Simulation summary

Formula & Case & Functional & Remark & Gibbs energy of the product complex relative to the separated reactants (25 °C) [kJ/mol] \\
\hline
Si–O bond-breaking reaction in the etching of SiO$_2$ by aqueous HF$_2$⁻ with NH$_4$⁺, modeled by the Si(OSiH$_3$)$_2$(OH)-OSiH$_3$ cluster & 3 extra explicit H2O, [preassociated etchant] = 1 M, associative mechanism & PBE0-D3(BJ)/SMD//B3LYP-D4 & this method missed its lab check & 20.8 \\